Calculated properties

- Al$_{4}$CoMn$_{3}$ [P4/mmm]: PBEsol+DMFT maximum long-time d-shell magnetic moment in the paramagnetic phase 2.605 μB, maximum instantaneous local moment of a d shell 2.996 μB
- In$_{2}$O$_{7}$Ti$_{2}$ [C2/m]: PBEsol+DMFT maximum long-time d-shell magnetic moment in the paramagnetic phase 0.010 μB, maximum instantaneous local moment of a d shell 1.195 μB
- GaMn$_{2}$Ru [P4/mmm]: PBEsol+DMFT (remark: not the ground state) maximum long-time d-shell magnetic moment in the paramagnetic phase 2.807 μB, maximum instantaneous local moment of a d shell 3.159 μB